Simulation summary

At the AM05 level, CsCl-type MnZn shows a DOS near E_F (about ±0.4 eV) of 0.669 states/eV per atom and a largest atomic spin magnetic moment of 3.082 Bohr magnetons. When Mn0.50Zn0.50 (alloy, β1, CsCl type, Pm-3m) is measured, the ordered moment is 3.4 μB (for Mn, canted, total Mn moment, neutron diffraction).